Σ3 (110) twist grain boundary in bcc W | RPBE (remark: not checked against measurements) | work of separation: 5.42 J/m²